DFT results

Task: estimate the DFT-r2SCAN result for CaAu2In2 (Pnma).
Answer: field gradient Vzz (Ca) 1.04 ×10²¹ V/m², field gradient's asymmetry (Ca) 0.01, quadrupole coupling size (Ca) 1.02 MHz and highest NQR line (Ca) 0.219 MHz

Q: What does r2SCAN+rVV10 give for monoclinic cesium protactinium tin telluride (Cs₃PaSn₂Te₆) (C2/m, No. 12)?
A: The mean Bader charge (Cs) is 0.75 e, the mean Bader charge (Pa) is 1.90 e, the mean Bader charge (Sn) is 0.77 e and the mean Bader charge (Te) is -0.95 e.